Computed values

Formula	Symmetry	System	Theory	Remark	ΔE_sub [eV]
wurtzite BP	-	Cl_P, 1/36 substitution	GAM	-	5.32
Sr-Cu-Ga compound Sr3Cu2Ga7	#12	Zn_Cu, 1/6 substitution	HSE	-	0.03
CuAlTe2 (copper aluminum telluride)	#122	Au_Al, 1/10 substitution	GGA-PBEsol	doubtful	1.31
NaInGe (sodium indium germanide)	#216	Hg_Na, 1/8 substitution	HSE	doubtful: it includes the strain energy of another functional's geometry	1.30
PdTe4 (palladium telluride)	#53	P_Te (4-fold site), 1/32 substitution	rVV10	-	0.51
W-Mo-Pt-Al compound WMoPtAl9	#149	Sn_Al (site 4 of 4), 1/27 substitution	BEEF-vdW	-	1.24
HfTiTe4 (hafnium titanium telluride)	#74	Nb_Hf, 1/4 substitution	r²SCAN	-	1.70
YAP (AlO3Y)	-	C_O (5-fold site), 1/24 substitution	AM05	doubtful: it includes the strain energy of another functional's geometry	9.51
Nb3S4	P63/m	Cu substituting for Nb, 1 in 12	r²SCAN	-	2.33
stannite-type Cu2HgSiTe4	-	Pd_Cu, 1/8 substitution	HSE	doubtful: it includes the strain energy of another functional's geometry	0.51
V-Cr-Mn compound V3Cr3Mn2	#47	Ni_Cr (next to 2 Cr and 6 V), 1/12 substitution	SOGGA	doubtful: it includes the strain energy of another functional's geometry	0.47
Ru-Zn compound RuZn4	#87	Al_Zn, 1/20 substitution	r²SCAN	-	-0.66
Zn4SSeTe2	R3m	Cl substituting for Se (site 2 of 2), 1 in 6	r²SCAN	-	1.33
hexagonal perovskite Ba5Nb4O15	-	Mn_Nb (3-fold site), 1/4 substitution	SCAN	doubtful: it includes the strain energy of another functional's geometry	5.61
Ru-Rh-Al compound Ru5Rh2Al7	#10	Fe_Rh, 1/4 substitution	GGA-PBEsol	-	1.64
ZrVI6	P-31m	Se substituting for I, 1 in 18	r²SCAN	not the ground state; doubtful: it includes the strain energy of another functional's geometry	0.79
Mo3S5Se3Ti	#8	Sb_Se (site 2 of 3), 1/6 substitution	PET-MAD-S 1.6 (machine-learned potential)	doubtful: it includes the strain energy of another functional's geometry	1.57
Cu2GeSe3	P31m	Bi substituting for Ge, 1 in 6	rMS-RPBEl	doubtful: it includes the strain energy of another functional's geometry	-0.08
zincblende SZn	-	Ti_Zn, 1/16 substitution	r²SCAN	-	0.05
Ti-Pd compound Ti2Pd5	#2	Zr_Ti, 1/8 substitution	HSE	-	-0.38
Mo3S7SeTa	#156	As_S (site 3 of 7), 1/28 substitution	MACE-MPA-0 (machine-learned potential)	doubtful: it includes the strain energy of another functional's geometry	1.36
α-CTa2	#164	Zr_Ta, 1/18 substitution	SevenNet-l3i5 (machine-learned potential)	-	0.19
Cd2Hg2S3Se	Pm	P substituting for Se, 1 in 4	r²SCAN	-	1.66
BMg2N3Zn	#194	Al_Zn, 1/6 substitution	r²SCAN	-	-0.50